DFT results

According to transition-state theory on PBEsol with r2SCAN+rVV10's prefactor, a single Hf adatom on W(100) (remark: the same calculation in r2SCAN+rVV10 missed its lab check on barriers) has a hop frequency per pathway in the second easiest direction at 25 °C of 1.8e-20 s⁻¹, a hop frequency per pathway in the second easiest direction at 100 °C of 5.5e-14 s⁻¹, a hop frequency per pathway in the second easiest direction at 250 °C of 1.3e-06 s⁻¹ and a hop frequency per pathway in the second easiest direction at 400 °C of 0.017 s⁻¹.